{"formula": "Al2Si2O7", "sg": "C2/c", "case": "(001) surface, 13.2 Å film", "xc": "r²SCAN", "calculated smallest valence-to-conduction band gap at the same k-point [eV]": 5.465}
{"formula": "aluminum antimonide(110) surface", "case": "17.6 Å thick film", "xc": "HSE", "calculated smallest valence-to-conduction band gap at the same k-point [eV]": 1.907, "measured": "bulk AlSb (zincblende, F-43m): smallest direct gap = 2.3 eV (295 K, critical point E0, electroreflectance)"}
{"formula": "Hf2ZrSe6", "sg": "C2/m", "case": "sheet, 2 layers", "xc": "HSE06@PBE", "calculated smallest valence-to-conduction band gap at the same k-point [eV]": 1.356}
{"formula": "zinc silicon nitride(11-20) surface", "sg": "No. 160", "case": "6.1 Å thick film", "xc": "GGA-PBEsol", "calculated smallest valence-to-conduction band gap at the same k-point [eV]": 1.513}
{"formula": "rock-salt zinc oxide(001) surface", "sg": "No. 225", "case": "6.4 Å thick film", "xc": "HSE06@PBE", "calculated smallest valence-to-conduction band gap at the same k-point [eV]": 3.759, "measured": "bulk ZnO (P63mc): band gap = 3.2 eV (300 K)"}
{"formula": "scheelite zirconium germanate", "xc": "GGA-PBEsol", "calculated smallest valence-to-conduction band gap at the same k-point [eV]": 3.939}
{"formula": "rock-salt cadmium sulphide", "xc": "GGA-PBEsol", "remark": "doubtful: the gap is so narrow that the bands may be crossed or inverted", "calculated smallest valence-to-conduction band gap at the same k-point [eV]": 1.869, "measured": "CdS (greenockite, P63mc): band gap = 2.4 eV"}
{"formula": "Zn4SSe2Te", "sg": "P3m1", "case": "(11-20) surface, 8.2 Å film", "xc": "r²SCAN+rVV10", "calculated smallest valence-to-conduction band gap at the same k-point [eV]": 2.309}
{"formula": "In2AlAs3(100) surface", "sg": "No. 119", "case": "4.3 Å thick film", "xc": "LDA", "calculated smallest valence-to-conduction band gap at the same k-point [eV]": 1.450}
{"formula": "MgF2", "case": "(100) film, about 9 Å thick, with Cl for the outermost F", "xc": "HSE06@PBE", "calculated smallest valence-to-conduction band gap at the same k-point [eV]": 4.688}
{"formula": "alpha-Na2MgPb(10-10) surface", "case": "4.5 Å thick film", "xc": "LDA", "calculated smallest valence-to-conduction band gap at the same k-point [eV]": 0.178}
{"formula": "CdSbS2Cl", "sg": "Pnma", "case": "(001) surface, 12.8 Å film", "xc": "MS2", "calculated smallest valence-to-conduction band gap at the same k-point [eV]": 1.075}